Computed values

[PBEsol, harmonic] Ni5Ge3 (space group C2/c), element: Ge: 1D u_rms (Ge, 298 K, PBEsol) = 0.0826 Å